gaseous NbF4(NHMe) was studied in PBE0-D3(BJ), where its shortest Nb-F distance (centre to ligand) equals 1.858 Å, its longest Nb-F distance (centre to ligand) equals 1.874 Å, its Nb-N distance (centre to ligand) equals 1.931 Å, its intrinsic atomic orbital charge on the central Nb equals 2.06 e and its Bader charge on the central Nb equals 2.98 e.
Within ωB97X-D3(BJ), gaseous NbF5(AsH3)⁺ (doublet, in loosely held pieces, cation of: (arsine)pentafluoroniobium) is found to have a shortest Nb-F distance of 1.817 Å and a Nb-As distance of 4.329 Å.
gaseous NbF4Cl⁻ (doublet, anion of: chlorotetrafluoroniobium) was studied in ωB97X-D3(BJ), where its shortest Nb-F distance (center to ligand) equals 1.882 Å, its longest Nb-F distance (center to ligand) equals 1.963 Å, its Nb-Cl distance equals 2.456 Å, its smallest Cl-Nb-F angle equals 89 degrees, its largest Cl-Nb-F angle equals 177 degrees and its smallest F-Nb-F angle equals 88 degrees.
Within ωB97X-D3(BJ), gaseous NbF4(NHMe)⁻ (doublet, anion of: tetrafluoro(methylamido)niobium) is found to have a shortest Nb-F distance (center to ligand) of 1.919 Å, a longest Nb-F distance (center to ligand) of 1.999 Å, a Nb-N distance of 1.973 Å, a smallest F-Nb-F angle of 90 degrees, a largest F-Nb-F angle of 179 degrees and a smallest F-Nb-N angle of 87 degrees.
gaseous NbF4Cl was studied in PBE0-D3(BJ), where its shortest Nb-F distance (centre to ligand) equals 1.832 Å, its longest Nb-F distance (centre to ligand) equals 1.861 Å, its Nb-Cl distance (centre to ligand) equals 2.256 Å, its intrinsic atomic orbital charge on the central Nb equals 2.02 e and its Bader charge on the central Nb equals 2.98 e.
gaseous NbF4Br was studied in PBE0-D3(BJ), where its shortest Nb-F distance (centre to ligand) equals 1.834 Å, its longest Nb-F distance (centre to ligand) equals 1.861 Å, its Nb-Br distance (centre to ligand) equals 2.404 Å, its intrinsic atomic orbital charge on the central Nb equals 1.97 e and its Bader charge on the central Nb equals 2.93 e.